Calculated properties

Zr2BTe [P63/mmc], (11-20) surface, 7.2 Å film
functional: HSE
electron work function: 3.6 eV

CdSe (cadmium selenide) [#136], (001) surface, t_film = 6.5 Å
functional: PET-MAD-S 1.6 (machine-learned potential)
surface energy γ: 0.4 J m-2

Mn5Al [Cmmm], (100) surface, 7.8 Å film
functional: MACE-MPA-0 (machine-learned potential)
surface energy γ: 2.3 J m-2

HgMgSe2 [#122], (110) surface, t_film = 4.2 Å
functional: TASK
CBM depth below vacuum: 3.1 eV

CoScP [#157], Vac_{P}^{0} (next to 6 Co and 3 Sc), supercell size: 27 atoms
functional: PBEsol+SOC
density of states N(E) averaged over approximately EF ± 0.4 eV: 0.620 states/eV per atom
maximum on-site orbital magnetic moment (absolute value): 0.032 μB

In2BAs3 [#156], Vac_{B}^{0} (site 2 of 2), supercell size: 48 atoms, reference: pure elements
functional: r2SCAN+D3(BJ)-ATM
remark: doubtful
defect formation energy: -0.5 eV

SnAu3Pd4 [#139], (100) surface, t_film = 10.4 Å
functional: HSE12s
remark: doubtful: it includes the strain energy of another functional's geometry
surface energy γ: 1.1 J m-2

orthorhombic indium monosulfide [#58], W_{In}, substitution level 1/16
functional: GGA-PBEsol
remark: doubtful: the moment doesn't fit the electron count, so bands are partly filled on this k-mesh
cell spin magnetic moment: 2.113 μB
largest single-site spin moment (m_max): 1.098 μB

Cd3ZnTeSe3 [Cm]
functional: GGA-PBEsol
E_form: -0.5 eV/atom

CuZrHfSi4 [#63], (001) surface, t_film = 3.7 Å
functional: GGA-PBEsol
theoretical band-gap energy: 0.0 eV

NiFeSe4 [#14], (001) surface, t_film = 11.5 Å
functional: GGA-PBEsol
density of states N(E) averaged over approximately EF ± 0.2 eV: 0.563 states/eV per atom
largest single-site spin moment (m_max): 0.000 μB

Tl2Na3Br5 [#12], (100) surface, t_film = 6.3 Å
functional: r²SCAN
surface energy γ: 0.3 J m-2